Calculations on germanium incorporated on the gallium sublattice (Ge_Ga) (5-fold site) in LaGa6 (P4/nbm) (1/24 substitution) with DFT (PBEsol) (remark: doubtful) yield an energy of substitution of 0.04 eV. Calculations on a (100) slab of Ni2HfGe2 (P4/nmm) (3.8 Å slab) with SevenNet-0 (machine-learned potential) yield an E_surf of 1.33 J m-2. Calculations on a (100) film of LaTi2Ga4 (about 14 Å thick (on the ordered crystal's own axes), with Zn for the outermost Ga) with DFT (PBEsol) yield a density of states N(E) averaged over approximately EF ± 0.2 eV of 1.171 states/eV per atom. With HISS, we obtain for a (100) slab of Rb2AgCl7 (C2/m) (10.0 Å slab) an electron affinity χ of 5.06 eV. With WC, we obtain for a (100) slab of Ag5Cu3 (I4mm) (5.9 Å slab) an E_vac − EF of 4.32 eV. Calculations on NaOsF6 (C2) with DFT (PBEsol) yield a lattice parameter along the a axis of 5.242 Å, a unit-cell parameter b of 9.051 Å, a unit cell dimension c of 5.022 Å, a density of 4.561 g cm⁻³, a mean nearest-neighbour distance of 1.939 Å and an Os–neighbour distance averaged over the 6 closest atoms of 1.884 Å. With DFT (r2SCAN), we obtain for magnesium incorporated on the manganese sublattice (Mg_Mn) (next to 6 Al and 6 Mn) in rhombohedral Mn5Al8 (1/10 substitution) a lattice parameter along the a axis of 13.00 Å, a unit cell dimension c of 7.919 Å, an average nearest-neighbor distance at the 12-coordinate dopant site of 2.812 Å and a relative variation of the volume per atom of 3.522 %. With HISS, we obtain for a neutral boron interstitial (B_i) in W3RhB3 (Cmcm) (supercell size: 42 atoms) a density of states N(E) averaged over approximately EF ± 0.4 eV of 0.273 states/eV per atom.